Calculated properties

Task: estimate the DFT (r2SCAN) result for MgZr2Cu intermetallic [P4mm, tetragonal].
Answer: net magnetization 0.00 μB/atom

Task: estimate the r2SCAN, from the optical spectrum result for MgIr2Sn2 intermetallic [P-3m1, trigonal].
Answer: ħω_p (Drude) 5.19 eV

Task: estimate the DFT (r2SCAN) result for the (113) facet of strontium rhodium boride Sr5Rh14B10 [Fmmm, orthorhombic].
Answer: specific surface energy 1.72 J/m^2

Q: What does DFT (r2SCAN) give for DyCu2Al intermetallic [P63/mmc, hexagonal] (remark: 4f levels left out)?
A: The calculated bandgap energy is 0.00 eV.

Task: estimate the DFT (r2SCAN) result for orthorhombic Ni3Sn2.
Answer: bulk elastic modulus 147 GPa

Q: What does derived from HSE06, and from the Bethe-Salpeter equation (on r2SCAN's bands, from G0W0's gap), with any spin-orbit correction give for calcium gallate [P21, monoclinic] (gap: G0W0)?
A: The lowest bright exciton energy (incl. any SOC shift) is 5.23 eV.

Q: What does optB86b-vdW give for the lanthanum iridium selenide La4Ir2Se [R-3m, rhombohedral]?
A: The formation enthalpy is -1.03 eV atom⁻¹.

Task: estimate the DFT (PBEsol) result for the (331) facet of Ti2NbSn intermetallic [Fm-3m, cubic].
Answer: specific surface energy 2.07 J/m^2